Calculated properties

Formula & Functional & Distance to the nearest Ni atom (at the step's foot) [Å] & Bader charge (at the step's foot) [e] & Magnitude of its Hirshfeld spin moment (at the step's foot) [μB] \\
\hline
single Cu adatom at a close-packed step of Ni(100) & RPBE & 2.45 & 0.04 & 0.01 \\